First-principles data

amorphous mixed oxide of indium, gallium and zinc in the atomic proportions 4:2:3, O atom (bonded to 2 In and 1 Zn; 3.95 Å from the defect) at an O vacancy holding one H (charge +1; as H on metal; the missing O was bonded to 1 In, 1 Ga and 2 Zn; nearest metals Ga at 1.7 Å, Zn at 2.1 Å, In at 2.5 Å, Zn at 2.8 Å and Zn at 3.5 Å)
functional: r²SCAN
remark: such values missed their lab check; a learned potential made the glass
¹⁷O quadrupolar coupling constant C_Q: 5.37 MHz
electric-field-gradient (EFG) asymmetry η: 0.61

ZnInGaO4 in R3m, rhombohedral, W_Ga center, ordered structure, charge state +3, phonon-carrier scattering neglected, defect concentration 1×10²⁰ cm⁻³, directionally averaged
functional: r2SCAN + T-matrix and Boltzmann transport
remark: this method missed its lab check on dopants that give free carriers; the real, disordered material conducts heat much less well
phonon thermal conductivity at 300 K with the defect's mass mismatch but unchanged force constants: 21.5 W/m-K

the reaction CF3CO* → CF3* + CO* on Rh(111) precovered with 4.0 I per nm², 1.01 nm² cell
functional: harmonic transition-state theory on RPBE//rev-vdW-DF2
200 °C forward rate constant, log10(k/s⁻¹): -2.8
300 °C forward rate constant, log10(k/s⁻¹): 0.1
400 °C forward rate constant, log10(k/s⁻¹): 2.1
log10 of the reverse rate coefficient in s⁻¹ per surface site at 300 °C, for unit coverages of the reacting species: -8.0

NiAl in Pm-3m, in tension along [100], other stresses relaxed
functional: r²SCAN
remark: past the first instability in r2SCAN
ρv² of the slowest elastic wave at 40% elongation: -5.4 GPa
ρv² of the slowest elastic wave at 42.5% elongation: -10.2 GPa
ρv² of the slowest elastic wave at 47.5% elongation: -23.0 GPa
ρv² of the slowest elastic wave at 52.5% elongation: -37.7 GPa

amorphous mixed oxide of indium, gallium and zinc in the atomic proportions 1:3:2, O atom (bonded to 1 In, 1 Ga and 2 Zn; 3.17 Å from the defect) at interstitial H (charge -1; as H on metal; nearest metals Zn at 1.8 Å, In at 1.8 Å, Ga at 2.6 Å, Zn at 2.9 Å and Zn at 3.0 Å)
functional: r²SCAN
remark: such values missed their lab check; a learned potential made the glass; usually not the lowest form at this charge
¹⁷O quadrupolar coupling constant C_Q: -4.32 MHz
electric-field-gradient (EFG) asymmetry η: 0.67

gaseous TaF4(PH3), name: tetrafluoro(phosphine)tantalum
functional: ωB97M-V//ωB97X-D3(BJ)
remark: not checked against measurements
adiabatic EA with the anion optimized to a complex of weakly interacting fragments: 1.72 eV

diamond cubic Si in Fd-3m, Ag on Si's site, charge -1, spin 1, about C3v symmetry, nucleus: Si with 4 Si at 2.36 Å, 7.69 Å from the atom with the most spin, mean of 6 alike
functional: HSE06
remark: the ground state is unsure
∫(ρ↑ − ρ↓) dV over the atom's Voronoi cell: 0.014 electrons
net s-electron spin within the atom's projector augmented-wave sphere: 0.001 electrons
p contribution to the site's PAW-sphere spin magnetisation: 0.006 electrons

corundum (Al2O3), Fe_Al center, spin-5/2 center with charge 0 and roughly C3 symmetry
functional: DD-PBE0 on HSE06 geometries
spin population summed over all Al atoms: 0.02 electrons
spin population summed over all Fe atoms: 4.33 electrons
spin population summed over all O atoms: 0.65 electrons